LaYLuF3Br6 [Cm]; optPBE-vdW; formation energy referenced to the C2/m phases of YLu2F3Br6 and La2YF3Br6: 1.081 meV/atom